First-principles data

| Compound | System | Theory | Remark | Result |
|---|---|---|---|---|
| amorphous Al3O3N | reaction Al-O + H2 → Al-H + H-O of one molecule with one Al-O bond, at one 1.78 Å bond picked for a low product, with the attacked Al bonded to 4 O and 1 N, and the leaving O to 3 Al at angles of 131° and 134° to the bond | transition-state theory on r²SCAN+rVV10 | not checked against measurements; a learned potential made the glass; other bonds change too; rough, as the saddle's unstable mode wasn't resolved; the attacked bond doesn't fully break; no tunnelling or back reaction | log10 of the pre-exponential factor in s⁻¹ at 25 °C, including the zero-point contribution 12.2; log10 of the pre-exponential factor in s⁻¹ at 400 °C, including the zero-point contribution 12.4; log10 of the pre-exponential factor in s⁻¹ at 900 °C, including the zero-point contribution 12.4 |
| a-BN with sp² hybridization | reaction B-N + H2S → B-SH + H-N of one molecule with one B-N bond, representative scissile bond of 1.51 Å, attacked B center 3-fold coordinated by N, departing N 3-fold by B, angled 102° and 125° from that bond | transition-state theory on r²SCAN+rVV10 | not checked against measurements; the glass is a bond-switching model; the highest of 3 saddles; rough, as the saddle's unstable mode wasn't resolved; a higher saddle may lie on the way; no tunnelling or back reaction | log10 of the pre-exponential factor in s⁻¹ at 900 °C, including the zero-point contribution 12.1 |
| ordinary-density a-SiO2 constructed with a bond-switching algorithm | reaction Si-O + HBr → Si-Br + H-O of one molecule with one Si-O bond, local geometry of one site selected for a low transition state: Si–O 1.62 Å, Si–O–Si 122°, 4 O nearest neighbours at the attacked Si, 2 Si at the leaving O | transition-state theory on r²SCAN+rVV10 | not checked against measurements; the glass is a bond-switching model; rough, as the saddle's unstable mode wasn't resolved; the attacked bond doesn't fully break; no tunnelling or back reaction | log10 of the pre-exponential factor in s⁻¹ at 25 °C, including the zero-point contribution 12.4; log10 rate coefficient (s⁻¹, molecule already at the bond, 400 °C) 8.9; decadic logarithm of the rate in s⁻¹, normalised per bond, with the dissolved molecules in equilibrium with 1 bar of gas at 400 °C 0.1; log10 of the pre-exponential factor in s⁻¹ at 400 °C, including the zero-point contribution 12.2; log10 rate coefficient (s⁻¹, molecule already at the bond, 900 °C) 10.2; decadic logarithm of the rate in s⁻¹, normalised per bond, with the dissolved molecules in equilibrium with 1 bar of gas at 900 °C 2.2 |
| FSG (SiOF) with 7 at.% F (modeled as Si36F8O68) | reaction Si-O + H2S → Si-SH + H-O of one molecule with one Si-O bond, attack at the Si of one SiO4 unit, 1.63 Å bond picked for low final-state energy, leaving O shared by 2 Si with a bridging angle of 128° | transition-state theory on r²SCAN+rVV10 | not checked against measurements; the glass is a bond-switching model; rough, as the saddle's unstable mode wasn't resolved; no tunnelling or back reaction | log10 of the pre-exponential factor in s⁻¹ at 25 °C, including the zero-point contribution 11.1; log10 rate coefficient (s⁻¹, molecule already at the bond, 400 °C) -9.4; decadic logarithm of the rate in s⁻¹, normalised per bond, with the dissolved molecules in equilibrium with 1 bar of gas at 400 °C -17.7; log10 of the pre-exponential factor in s⁻¹ at 400 °C, including the zero-point contribution 11.5; log10 rate coefficient (s⁻¹, molecule already at the bond, 900 °C) -0.4; decadic logarithm of the rate in s⁻¹, normalised per bond, with the dissolved molecules in equilibrium with 1 bar of gas at 900 °C -8.2 |